When TaCu2 [P6/mmm] is calculated with MACE-MPA-0 (machine-learned potential) (remark: without LO-TO splitting), the top zone-centre optical mode is 230 cm^-1.

We ran r²SCAN+D3(BJ) on TiSnPtS6 [R3, #146] (at 2 GPa) (remark: without LO-TO splitting) and found that its top zone-centre optical mode is 341 cm^-1.

When Fe2Co [I4/mmm] is calculated with MEAM (force field) (remark: without LO-TO splitting), the top zone-centre optical mode is 289 cm^-1.

When TiTaCu2 [P2/m, #10] is calculated with DFT (PBEsol) (remark: without LO-TO splitting), the top zone-centre optical mode is 229 cm^-1.

We ran PET-OMat-S (machine-learned potential) on LiVCoAl [F-43m, #216] (remark: without LO-TO splitting) and found that its top zone-centre optical mode is 511 cm^-1.

When Rb3HCl2 [P-3m1, #164] is calculated with DFT (PBEsol) (remark: without LO-TO splitting), the top zone-centre optical mode is 585 cm^-1.

When PdAu2AgIn [P3m1, #156] is calculated with PET-OMat-S (machine-learned potential) (remark: without LO-TO splitting), the top zone-centre optical mode is 154 cm^-1.

We ran DFT (r2SCAN) on La2YO3 [P-3m1, #164] (ε_biax = +2.4% in the (0001) plane) (remark: without LO-TO splitting) and found that its top zone-centre optical mode is 366 cm^-1.

We ran PET-OMat-S (machine-learned potential) on CaCoMnGe2 [I-4m2] (+1.5% biaxial strain in the (001) plane, other dimensions held) (remark: without LO-TO splitting) and found that its top zone-centre optical mode is 270 cm^-1.

When Zr4SeS [P-6m2, #187] is calculated with PET-MAD-S 1.6 (machine-learned potential) (remark: without LO-TO splitting), the top zone-centre optical mode is 297 cm^-1.

When Ba2MgCu [R3m, #160] is calculated with HISS (remark: without LO-TO splitting), the top zone-centre optical mode is 201 cm^-1.

When Ca2AuCu [P4/mmm, #123] is calculated with optPBE-vdW (remark: without LO-TO splitting), the top zone-centre optical mode is 195 cm^-1.